r2SCAN+rVV10 gives matlockite-type calcium hydride bromide (temperature: 300 K) a frequency at which the normalised accumulated lattice thermal conductivity reaches 50% of 63 cm^-1 and a frequency at which the normalised accumulated lattice thermal conductivity reaches 90% of 157 cm^-1. r2SCAN meta-GGA gives Ga7S10 (gallium sulfide) in No. 155 (temperature: 300 K) a frequency at which the normalised accumulated lattice thermal conductivity reaches 50% of 32 cm^-1 and a frequency at which the normalised accumulated lattice thermal conductivity reaches 90% of 64 cm^-1. r2SCAN meta-GGA predicts that cubic dititanium carbide (temperature: 600 K) has a frequency at which the normalised accumulated lattice thermal conductivity reaches 50% of 118 cm^-1 and a frequency at which the normalised accumulated lattice thermal conductivity reaches 90% of 205 cm^-1. r2SCAN+U predicts that FeIn2O4 (iron indium oxide) in No. 141 (temperature: 300 K) has a frequency at which the normalised accumulated lattice thermal conductivity reaches 50% of 51 cm^-1 and a frequency at which the normalised accumulated lattice thermal conductivity reaches 90% of 148 cm^-1. r2SCAN meta-GGA predicts that Gd2TiO5 (gadolinium titanium oxide) in No. 14 (temperature: 300 K) has a frequency at which the normalised accumulated lattice thermal conductivity reaches 50% of 41 cm^-1 and a frequency at which the normalised accumulated lattice thermal conductivity reaches 90% of 147 cm^-1. r2SCAN+rVV10 predicts that CdZnSe2 in R3m (at 300 K) has a frequency at which the normalised accumulated lattice thermal conductivity reaches 50% of 34 cm^-1 and a frequency at which the normalised accumulated lattice thermal conductivity reaches 90% of 85 cm^-1. r2SCAN meta-GGA predicts that Na4TlIn3O8 (sodium thallium indium oxide) in No. 166 (temperature: 300 K) has a frequency at which the normalised accumulated lattice thermal conductivity reaches 50% of 58 cm^-1 and a frequency at which the normalised accumulated lattice thermal conductivity reaches 90% of 177 cm^-1. r2SCAN meta-GGA gives RuAgTeO6 in No. 163 (temperature: 600 K) a frequency at which the normalised accumulated lattice thermal conductivity reaches 50% of 61 cm^-1 and a frequency at which the normalised accumulated lattice thermal conductivity reaches 90% of 272 cm^-1. r2SCAN meta-GGA predicts that orthorhombic NbCaO3 (temperature: 600 K) has a frequency at which the normalised accumulated lattice thermal conductivity reaches 50% of 89 cm^-1 and a frequency at which the normalised accumulated lattice thermal conductivity reaches 90% of 317 cm^-1. r2SCAN+rVV10 predicts that CuScTe2 in C2/m (at 300 K) has a frequency at which the normalised accumulated lattice thermal conductivity reaches 50% of 37 cm^-1 and a frequency at which the normalised accumulated lattice thermal conductivity reaches 90% of 105 cm^-1. r2SCAN meta-GGA gives Ba2Si3O8 (dibarium trisilicate) in No. 4 (temperature: 600 K) a frequency at which the normalised accumulated lattice thermal conductivity reaches 50% of 50 cm^-1 and a frequency at which the normalised accumulated lattice thermal conductivity reaches 90% of 593 cm^-1. r2SCAN+rVV10 gives Ba3Al2As4 (barium aluminum arsenide) in No. 62 (temperature: 300 K) a frequency at which the normalised accumulated lattice thermal conductivity reaches 50% of 30 cm^-1 and a frequency at which the normalised accumulated lattice thermal conductivity reaches 90% of 90 cm^-1. r2SCAN meta-GGA gives high-pressure clinoenstatite (magnesium metasilicate) in No. 15 (temperature: 600 K) a frequency at which the normalised accumulated lattice thermal conductivity reaches 50% of 115 cm^-1 and a frequency at which the normalised accumulated lattice thermal conductivity reaches 90% of 387 cm^-1. r2SCAN meta-GGA gives the W-Ni compound WNi4 in No. 87 (temperature: 600 K) a frequency at which the normalised accumulated lattice thermal conductivity reaches 50% of 100 cm^-1 and a frequency at which the normalised accumulated lattice thermal conductivity reaches 90% of 215 cm^-1. r2SCAN meta-GGA gives CuMnSbS4 in Imma (at 300 K) a frequency at which the normalised accumulated lattice thermal conductivity reaches 50% of 40 cm^-1 and a frequency at which the normalised accumulated lattice thermal conductivity reaches 90% of 91 cm^-1. r2SCAN+U gives CrGaGeO6 in No. 102 (temperature: 600 K) a frequency at which the normalised accumulated lattice thermal conductivity reaches 50% of 104 cm^-1 and a frequency at which the normalised accumulated lattice thermal conductivity reaches 90% of 269 cm^-1. r2SCAN meta-GGA predicts that dolomite calcium magnesium carbonate in No. 148 (temperature: 600 K) has a frequency at which the normalised accumulated lattice thermal conductivity reaches 50% of 97 cm^-1 and a frequency at which the normalised accumulated lattice thermal conductivity reaches 90% of 238 cm^-1. r2SCAN meta-GGA predicts that AlB2-type hafnium diboride (temperature: 300 K) has a frequency at which the normalised accumulated lattice thermal conductivity reaches 50% of 118 cm^-1 and a frequency at which the normalised accumulated lattice thermal conductivity reaches 90% of 183 cm^-1. r2SCAN+U predicts that Ca3Mo2O7 in Cc (at 600 K) has a frequency at which the normalised accumulated lattice thermal conductivity reaches 50% of 71 cm^-1 and a frequency at which the normalised accumulated lattice thermal conductivity reaches 90% of 212 cm^-1. r2SCAN+U predicts that MgMnO3 in Pnma (at 300 K) has a frequency at which the normalised accumulated lattice thermal conductivity reaches 50% of 91 cm^-1 and a frequency at which the normalised accumulated lattice thermal conductivity reaches 90% of 332 cm^-1. r2SCAN+U predicts that CuCrO2 (cuprous chromite) in No. 194 (temperature: 300 K) has a frequency at which the normalised accumulated lattice thermal conductivity reaches 50% of 79 cm^-1 and a frequency at which the normalised accumulated lattice thermal conductivity reaches 90% of 238 cm^-1. r2SCAN+U gives TaFeLaCaO6 in No. 7 (temperature: 300 K) a frequency at which the normalised accumulated lattice thermal conductivity reaches 50% of 50 cm^-1 and a frequency at which the normalised accumulated lattice thermal conductivity reaches 90% of 195 cm^-1. r2SCAN+rVV10 predicts that Ni(SCN)2 (nickel thiocyanate) in No. 12 (temperature: 300 K) has a frequency at which the normalised accumulated lattice thermal conductivity reaches 50% of 65 cm^-1 and a frequency at which the normalised accumulated lattice thermal conductivity reaches 90% of 139 cm^-1. r2SCAN meta-GGA gives RbScS2 in R-3m (at 600 K) a frequency at which the normalised accumulated lattice thermal conductivity reaches 50% of 61 cm^-1 and a frequency at which the normalised accumulated lattice thermal conductivity reaches 90% of 225 cm^-1.